Computed values

Sc5PSe4 [I4/m], at 8 GPa / SG4 / V/N: 18.0 A^3/atom
Ga4Al2PSb5 [P3m1, #156], +2.25% strain along [1-100], no Poisson relaxation / hybrid DFT (HSE06) / calculated band-gap energy: 0.28 eV
CaFeSb2 [P4/nmm, #129], at 1 GPa / DFT (r2SCAN) / magnetic moment per atom: 0.00 μ_B/atom
C8H9NSe [P-1, #2], at 1.5 GPa / HSE06+D3(BJ) / V/N: 9.3 A^3/atom
In2Al3AsSb4 [R3m, #160] / r²SCAN+D3(BJ) / V/N: 29.9 A^3/atom
UWB4 [Cmmm], +1% biaxial strain in the (001) plane / AM05+SOC (remark: doubtful) / maximum atom-resolved spin moment: 0.319 Bohr magnetons
molybdenum(III) sulfide [P21/m, #11] / mBEEF (remark: doubtful: the average over energy may be far from the value at the Fermi level itself, and can even change the other way) / average DOS within approximately ±0.2 eV of the Fermi level: 0.397 states/eV per atom
CsNaOsO4 [I-4, #82] / DFT-LDA (remark: doubtful: it includes the strain energy of another functional's geometry) / heat of formation: -1.53 eV per atom